{"compound": "LiBiF4", "space_group": "I41/a", "method": "HSE06 hybrid DFT", "computed E_gap [eV]": 6.3}